{"formula": "Mg4ZnS3Se2", "sg": "#160", "xc": "r2SCAN", "average electron effective mass [m_e]": 0.22}